First-principles data

C4H8Cl2GeO2 (C2/c)
functional: r2SCAN+rVV10
density: 2.06 g/cm³

Hf6O (R-3)
functional: r2SCAN
unscreened plasma energy of free electrons: 2.19 eV
least unscreened plasma energy over polarisations: 2.04 eV
lowest plasmon: 16.16 eV
sunlight absorbed by an opaque piece: 45 %
daylight through a 10 nm film: 21 %
width of hyperbolic range: 0.00 eV